Zn₆NiIrBa₂ (R3̄m) / optB88-vdW (remark: doubtful: it includes the strain energy of another functional's geometry) / formation energy: -0.33 eV per atom
Al₂ZnSe₄ (I4₁/amd), P replacing Se (PSe), 1/32 substitution / DFT-HSE06 (remark: doubtful: it includes the strain energy of another functional's geometry) / substitution energy: 2.62 eV
BaPd2Al5 (Immm) / HISS / density of states within about 0.2 eV of the Fermi level: 0.268 states/eV per atom
BeCd₅S₃Te₃ (Cm) / WC / volume: 26.7 Å³ per atom
AlAgSSe (I2₁2₁2₁), Mg replacing Al (MgAl), 1/8 substitution / DFT-PBEsol / substitution energy: 0.60 eV
InZnMg₃ (C2/m) / PET-OMat-S (machine-learned potential) / lowest optical phonon at the zone centre (negative if imaginary): 53.68 cm⁻¹
BiIn₂SbO₄ (P2/m) / HSEsol / calculated band gap: 0.00 eV
VNiGe (P21/m), (010) surface, 4.0 Å film / DFT-PBEsol / density of states within about 0.2 eV of the Fermi level: 0.809 states/eV per atom
Sn₃FeLa (I4mm), Co replacing Fe (CoFe), 1/5 substitution / DFT-HSE06 / density of states within about 0.4 eV of the Fermi level: 0.358 states/eV per atom
Ga₂Mo₃TiC₂ (P3m1), neutral missing Ga atom (VGa) (next to 6 Ga and 6 Mo), 32-atom supercell, referenced to the pure elements / r2SCAN+SOC (remark: doubtful: it includes the strain energy of another functional's geometry) / formation energy: 1.99 eV
Mg2CdZn2O5 (C2), In substituting for Cd, 1 in 4 / TASK / calculated widest gap near the Fermi level: 2.525 eV / calculated gap between filled and empty levels: 0.000 eV
SnPd₁₄Zr (P4/mmm), neutral missing Pd atom (VPd) (site 1 of 5), 32 atoms/cell / HSEsol / density of states within about 0.4 eV of the Fermi level: 0.670 states/eV per atom
α-GeTe (R3m), Au replacing Ge (AuGe), 1/16 substitution / MACE-MPA-0 (machine-learned potential) / substitution energy: 0.31 eV
ZnTa₈ (I4/mmm) / DFT-PBEsol / lowest optical phonon at the zone centre (negative if imaginary): 77.60 cm⁻¹
GaBa₂AsP(100) surface (Pmmn), 8.6 Å thin film / DFT-r2SCAN / mean distance to the nearest neighbour: 2.674 Å / distance between the film's outermost nuclei: 8.531 Å / shortest distance between two atoms: 2.272 Å
hexagonal GeSb₄Te₇ (P3̄m1), Ti replacing Ge (TiGe), 1/4 substitution / DFT-HSE06 (remark: doubtful: it includes the strain energy of another functional's geometry) / substitution energy: -1.15 eV